- Si0.441B0.103N0.456:H glass (32 at.% H, 2.419 g/cc): r2SCAN+rVV10 (remark: a learned potential made the glass; this method failed its lab check; its conductivities tend to be low) diffuson thermal conductivity (Allen-Feldman) at 300 K 0.901 W m-1 K-1, thermal diffusivity at 300 K 0.447 mm²/s
- IGTO glass (In:Ga:Sn = 71:23:6): r2SCAN (remark: a learned potential made the glass) ε(0) 15.102
- Si33.1Y9.3O12.7N44.9 glass: r2SCAN+rVV10 (remark: a learned potential made the glass) density 3.607 g/cm^3, Young's modulus E 192.305 GPa, cation coordination number (mean) 4.596, average distance between bonded atoms 1.953 Å, formation energy E_f -1.678 eV per atom
- amorphous Si64H25C11 at 2.160 g/cm³: r2SCAN+rVV10 (remark: a learned potential made the glass; the alloy has partly unmixed) Cahill-Pohl minimum thermal conductivity at 300 K 1.2 W m-1 K-1, high-temperature k_min from the Cahill model 1.5 W m-1 K-1, compressional wave velocity 7.40 km/s, shear sound velocity 4.27 km/s
- silicon germanium calcium oxide glass (Si0.57Ge0.29Ca0.14O1.86): r2SCAN+rVV10 (remark: a learned potential made the glass) Cahill-Pohl minimum thermal conductivity at 300 K 0.90 W m-1 K-1, high-temperature k_min from the Cahill model 1.0 W m-1 K-1, compressional wave velocity 4.97 km/s, shear sound velocity 2.84 km/s
- C-Si-N-O glass (24 at.% Si, 14 at.% N and 10 at.% O, balance C, 2.413 g/cc): r2SCAN+rVV10 (remark: a learned potential made the glass) P -2.4 GPa
- Te-Se-P-Ge glass (35 at.% Se, 15 at.% P and 5 at.% Ge, balance Te): r2SCAN+rVV10 (remark: a learned potential made the glass; this method failed its lab check; its conductivities tend to be low) diffuson thermal conductivity (Allen-Feldman) at 300 K 0.135 W m-1 K-1, thermal diffusivity at 300 K 0.110 mm²/s
- hafnium aluminum oxide glass (Hf0.63Al0.37O1.815): r2SCAN (remark: a learned potential made the glass) ε(0) 15.632
- Si29.3Ca8.8O50.7N11.1 glass: r2SCAN+rVV10 (remark: a learned potential made the glass; this method failed its lab check; its conductivities tend to be low) Allen–Feldman thermal conductivity κ_AF at T = 100 K 0.427 W m-1 K-1, Allen–Feldman thermal conductivity κ_AF at T = 150 K 0.602 W m-1 K-1, Allen–Feldman thermal conductivity κ_AF at T = 200 K 0.723 W m-1 K-1, Allen–Feldman thermal conductivity κ_AF at T = 250 K 0.811 W m-1 K-1, Allen–Feldman thermal conductivity κ_AF at T = 400 K 0.964 W m-1 K-1, Allen–Feldman thermal conductivity κ_AF at T = 500 K 1.02 W m-1 K-1
- gallium lanthanum tellurium oxide glass (Ga0.23La0.22Te0.55O1.775): r2SCAN+rVV10 (remark: a learned potential made the glass; this method failed its lab check; its conductivities tend to be low) Allen–Feldman thermal conductivity κ_AF at T = 600 K 0.580 W m-1 K-1
- Zr28Hf10.4O31.4N30.2 glass: r2SCAN+rVV10 (remark: a learned potential made the glass) Cahill-Pohl minimum thermal conductivity at 300 K 0.99 W m-1 K-1, high-temperature k_min from the Cahill model 1.1 W m-1 K-1, compressional wave velocity 5.62 km/s, shear sound velocity 2.85 km/s
- aluminum lanthanum barium oxide glass (Al0.49La0.34Ba0.17O1.415): r2SCAN+rVV10 (remark: a learned potential made the glass) high-frequency relative permittivity (ε_∞) 3.38, static permittivity ε_s 15.5
- tantalum yttrium silicon oxide glass (Ta0.59Y0.22Si0.19O2.185): r2SCAN+rVV10 (remark: a learned potential made the glass) specific heat capacity in the harmonic approximation at 100 K 0.149 J g⁻¹ K⁻¹, specific heat capacity in the harmonic approximation at 150 K 0.218 J g⁻¹ K⁻¹, specific heat capacity in the harmonic approximation at 200 K 0.270 J g⁻¹ K⁻¹, specific heat capacity in the harmonic approximation at 250 K 0.311 J g⁻¹ K⁻¹, specific heat capacity in the harmonic approximation at 300 K 0.342 J g⁻¹ K⁻¹, specific heat capacity in the harmonic approximation at 400 K 0.385 J g⁻¹ K⁻¹
- Fe-Ti-B-Si glass (19 at.% Ti, 14 at.% B and 7 at.% Si, balance Fe): r2SCAN (remark: a learned potential made the glass) specific heat capacity in the harmonic approximation at 500 K 0.513 J g⁻¹ K⁻¹, specific heat capacity in the harmonic approximation at 600 K 0.521 J g⁻¹ K⁻¹
- Ga-Sn-O glass (cation ratio Ga:Sn = 80:20): r2SCAN+rVV10 (remark: a learned potential made the glass) density 5.630 g/cm^3, Young's modulus E 130.050 GPa, cation coordination number (mean) 4.902, average distance between bonded atoms 1.939 Å, formation energy E_f -1.943 eV per atom
- Te-Se-Si glass (26 at.% Se and 23 at.% Si, balance Te): r2SCAN+rVV10 (remark: a learned potential made the glass; this method failed its lab check; its conductivities tend to be low) Allen–Feldman thermal conductivity κ_AF at T = 100 K 0.105 W m-1 K-1, Allen–Feldman thermal conductivity κ_AF at T = 150 K 0.110 W m-1 K-1, Allen–Feldman thermal conductivity κ_AF at T = 200 K 0.112 W m-1 K-1, Allen–Feldman thermal conductivity κ_AF at T = 250 K 0.114 W m-1 K-1, Allen–Feldman thermal conductivity κ_AF at T = 400 K 0.116 W m-1 K-1, Allen–Feldman thermal conductivity κ_AF at T = 500 K 0.116 W m-1 K-1